La2DyAg in I4/mmm by r2SCAN meta-GGA => formation energy -0.11 eV per atom
Ta3Nb2CN4 in P3m1 by SG4 => volume 10.7 Å³ per atom
YCrPt6 in P4/mmm by DFT (PBEsol) => formation energy -0.57 eV per atom
Ni2GeSi in P4/nmm, (001) in-plane biaxial strain of +3%, no out-of-plane cell relaxation by TASK (remark: doubtful) => density of states within about 0.2 eV of the Fermi level 0.290 states/eV per atom
TaWIrCo5 in Amm2 by DFT (PBEsol) => elastic Debye temperature 466.4 K
NaLiMoO4 in I-4 by LAK (remark: doubtful) => hole mass (harmonic mean over directions) 7.218 m_e
Ni2AgCu5 in C2/m by EAM (force field) => volume 12.5 Å³ per atom
Ta2Mn2Cr3Ru in Pmmm by MACE-MPA-0 (machine-learned potential) => volume 14.1 Å³ per atom
Nb2AlW12 in I4/m by DFT (PBEsol) => density of states within about 0.4 eV of the Fermi level 0.564 states/eV per atom
Pb4SnSe3Te2 in R-3m by DFT (PBEsol) (remark: doubtful: the gap is so narrow that the bands may be inverted) => hole mass (harmonic mean over directions) 0.094 m_e
Ti6MoFe in I4/mmm, uniaxially strained by +1.5% along [001] by EAM (force field) => volume 16.5 Å³ per atom
Rb2Cu2STe in Amm2, +3% uniaxial strain along [010], other dimensions held by r2SCAN meta-GGA => energy relative to the unstrained cell 1.824 meV/atom, uniaxial stress, positive in tension 0.637 GPa
hexagonal lanthanum oxysulphide, uniaxially strained by -3% along [1-100] by HSE06 hybrid DFT => theoretical band gap 3.97 eV
ZnSn2O5 in C2/c by HSE06 hybrid DFT (remark: doubtful: it includes the strain energy of another functional's geometry) => formation energy -1.54 eV per atom
NbPd2Al in P4/mmm by DFT (PBEsol) (remark: without LO-TO splitting) => highest zone-center phonon 312 cm⁻¹
CrAu3 in I4/mmm by DFT (PBEsol) => lattice constant a 4.052 Å, lattice constant c 15.98 Å, density 16.28 g/cm³, mean distance to the nearest neighbour 2.832 Å
Ta2Mo2AgCu3 in P4mm by r2SCAN meta-GGA => volume 15.2 Å³ per atom
C7H4Cl2O in P21, at 2 GPa by HSE06+D3(BJ) => theoretical smallest direct gap 3.420 eV
ZrW2NbC4 in C2/m by MACE-MPA-0 (machine-learned potential) => lowest optical phonon at the zone centre (negative if imaginary) 60.21 cm⁻¹
InScN2 in P-3m1 by DFT (PBEsol) => elastic constant C33 238.6 GPa, elastic constant C44 99.25 GPa, Poisson's ratio (Hill average) 0.326, longitudinal speed of sound in a polycrystal 6.508 km/s, transverse speed of sound in a polycrystal 3.307 km/s, elastic Debye temperature 459.0 K
Fe4MnPdPt4Ni2 in P4mm by r2SCAN meta-GGA => volume 13.5 Å³ per atom
Mn2STe in I-42d by DFT (PBEsol) (remark: not the ground state) => density of states within about 0.2 eV of the Fermi level 0.642 states/eV per atom, spin polarisation near the Fermi level -39.07 %, shear modulus (Hill average) 12.17 GPa, Young's modulus (Hill average) 32.35 GPa, elastic constant C11 40.30 GPa, elastic constant C12 25.73 GPa
InMnVF6 in P-31c by PET-OMat-S (machine-learned potential) => volume 17.7 Å³ per atom
Li2HgSiSe3Te in P1, P1 ordering, 67% unlike pairs by r2SCAN meta-GGA => volume 26.1 Å³ per atom
Rh3MnAs4 in Pm by DFT (PBEsol) => bulk modulus 179 GPa
Pb2BiNbO6 in C2/m by HSE06 hybrid DFT => formation energy -1.68 eV per atom
Cs2TlCl5 in I4mm by DFT-LDA => bulk modulus 19 GPa
silicon(IV) selenide in Pa-3 by HSE06+D3(BJ) => theoretical band gap 0.00 eV; vs experiment: SiSe2 (phase not stated): band gap = 2.4 eV
InAlSb2 in P6_3mc, keeping the GaAlSb2 lattice by rev-vdW-DF2 => density of states within about 0.2 eV of the Fermi level 0.386 states/eV per atom
C4F6 in R-3m, pressurized to 4.5 GPa by rVV10 (remark: doubtful) => electron effective mass 3.20 electron masses
tripotassium hexafluoroaluminate in I4/m by HSE06 hybrid DFT => theoretical smallest direct gap 8.763 eV
Y3Ru2Zn4 in C2/m, biaxial ε_∥ = +2%, (001) plane by HSEsol => volume 19.2 Å³ per atom